Computed values

Ag2CdSiTe4 [I-42m] was studied in PBEsol, where its incompressibility equals 48 GPa.